At the r2SCAN level, a neutral Al vacancy in Ti9InAl2 (P4/mmm) (24-atom cell) shows a mean outward shift of the defect site's first shell of neighbours of 0.005 Å and a largest shift of a host atom of 0.036 Å.

According to HSE06, a neutral gallium-site vacancy in gallium niobate (I4₁md, No. 109) (supercell size: 36 atoms) has a mean outward shift of the defect site's first shell of neighbours of 0.181 Å and a largest shift of a host atom of 0.431 Å.

According to r2SCAN, a neutral chlorine-site vacancy (8-fold site) in Y₂NCl₃ (Pbcn, No. 60) (supercell size: 24 atoms) has a mean outward shift of the defect site's first shell of neighbours of 0.009 Å and a largest shift of a host atom of 0.027 Å.

At the r2SCAN level, a neutral tantalum-site vacancy in titanium tantalum aluminum carbide (TiTa₂AlC₂) (P6₃/mmc, No. 194) (supercell size: 48 atoms) shows a mean outward shift of the defect site's first shell of neighbours of 0.009 Å and a largest shift of a host atom of 0.082 Å.

According to r2SCAN, a neutral tellurium-site vacancy in Sc₃Sb₂Te (P6₃/mmc, No. 194) (supercell size: 48 atoms) has a mean outward shift of the defect site's first shell of neighbours of 0.025 Å and a largest shift of a host atom of 0.040 Å.

At the r2SCAN level, neutral antisite silver on the bismuth sublattice in Sr₂Ag₂PBi (P3m1, No. 156) (supercell size: 24 atoms) shows a mean outward shift of the defect site's first shell of neighbours of -0.094 Å and a largest shift of a host atom of 0.111 Å.

At the r2SCAN level, a neutral platinum-site vacancy (next to 4 Ag and 8 Pt) in Hf-Pt-Ag compound HfPt₆Ag (P4/mmm, No. 123) (supercell size: 32 atoms) shows a mean outward shift of the defect site's first shell of neighbours of -0.038 Å and a largest shift of a host atom of 0.145 Å.

At the PBEsol level, a neutral cobalt-site vacancy in Rh-Co compound RhCo₂ (Fd3̄m, No. 227) (supercell size: 24 atoms) shows a mean outward shift of the defect site's first shell of neighbours of -0.125 Å and a largest shift of a host atom of 0.139 Å.

According to r2SCAN, neutral antisite copper on the palladium sublattice (5-fold site) in La-Pd-Cu-Al compound La₂Pd₃CuAl₄ (P4̄m2, No. 115) (supercell size: 30 atoms) has a mean outward shift of the defect site's first shell of neighbours of -0.076 Å and a largest shift of a host atom of 0.106 Å.

According to r2SCAN, neutral antisite bismuth on the copper sublattice in silver copper bismuth oxide (AgCuBiO₄) (Imma, No. 74) (supercell size: 28 atoms) has a mean outward shift of the defect site's first shell of neighbours of 0.342 Å and a largest shift of a host atom of 0.379 Å.

According to r2SCAN, neutral antisite gallium on the scandium sublattice (14-fold site) in Sc-Rh-Ga compound Sc₃Rh₄Ga (R3̄m, No. 166) (supercell size: 32 atoms) has a mean outward shift of the defect site's first shell of neighbours of -0.040 Å and a largest shift of a host atom of 0.169 Å.

According to r2SCAN, neutral antisite antimony on the tellurium sublattice (site 2 of 3) in Sc₅SbTe₅ (P1̄, No. 2) (supercell size: 33 atoms) has a mean outward shift of the defect site's first shell of neighbours of -0.065 Å and a largest shift of a host atom of 0.073 Å.

According to r2SCAN, a neutral carbon-site vacancy in tungsten molybdenum carbide (WMoC) (P3̄m1, No. 164) (supercell size: 24 atoms) has a mean outward shift of the defect site's first shell of neighbours of -0.089 Å and a largest shift of a host atom of 0.099 Å.

According to r2SCAN, a neutral Sr vacancy in SrRhGe3 (I4mm) (25-atom cell) has a mean outward shift of the defect site's first shell of neighbours of -0.074 Å and a largest shift of a host atom of 0.164 Å.

At the r2SCAN level, a neutral zinc-site vacancy in titanium zinc nitride (Ti₃ZnN₂) (P6₃/mmc, No. 194) (supercell size: 48 atoms) shows a mean outward shift of the defect site's first shell of neighbours of -0.019 Å and a largest shift of a host atom of 0.051 Å.

At the r2SCAN level, neutral antisite molybdenum on the sodium sublattice in sodium molybdenum fluoride (Na₂MoF₆) (P3̄1m, No. 162) (supercell size: 27 atoms) shows a mean outward shift of the defect site's first shell of neighbours of -0.209 Å and a largest shift of a host atom of 0.251 Å.

According to r2SCAN, a neutral K vacancy in KVCl6 (F-43m) (32-atom cell) has a mean outward shift of the defect site's first shell of neighbours of -0.010 Å and a largest shift of a host atom of 0.111 Å.

According to r2SCAN, neutral antisite chromium on the phosphorus sublattice in CrPO₄F (C2/c, No. 15) (supercell size: 28 atoms) has a mean outward shift of the defect site's first shell of neighbours of 0.096 Å and a largest shift of a host atom of 0.177 Å.

At the r2SCAN level, neutral antisite tantalum on the niobium sublattice in NbTa₃C₂N₂ (P6̄m2, No. 187) (supercell size: 32 atoms) shows a mean outward shift of the defect site's first shell of neighbours of -0.008 Å and a largest shift of a host atom of 0.008 Å.

According to r2SCAN, neutral antisite molybdenum on the tungsten sublattice (14-fold site) in Ta-W-Mo compound TaW₂Mo (P4mm, No. 99) (supercell size: 32 atoms) has a mean outward shift of the defect site's first shell of neighbours of -0.001 Å and a largest shift of a host atom of 0.005 Å.

According to r2SCAN, a neutral Ti vacancy (site 2 of 2) in Ti2Mn2Ir2AlGe (P-4m2) (32-atom cell) has a mean outward shift of the defect site's first shell of neighbours of -0.302 Å and a largest shift of a host atom of 0.619 Å.

According to r2SCAN, a neutral silicon-site vacancy (site 3 of 3) in strontium platinum gallium silicide (Sr₂Pt₃GaSi₄) (P4̄m2, No. 115) (supercell size: 30 atoms) has a mean outward shift of the defect site's first shell of neighbours of -0.072 Å and a largest shift of a host atom of 0.454 Å.

At the r2SCAN level, neutral antisite magnesium on the gold sublattice in Mg-Au-Cu compound MgAuCu₂ (P4/mmm, No. 123) (supercell size: 32 atoms) shows a mean outward shift of the defect site's first shell of neighbours of 0.027 Å and a largest shift of a host atom of 0.073 Å.

According to r2SCAN, neutral antisite zinc on the palladium sublattice (site 3 of 3) in Ba-Pd-Zn-Ga compound Ba₂Pd₄Zn₃Ga (P4̄m2, No. 115) (supercell size: 30 atoms) has a mean outward shift of the defect site's first shell of neighbours of 0.048 Å and a largest shift of a host atom of 0.157 Å.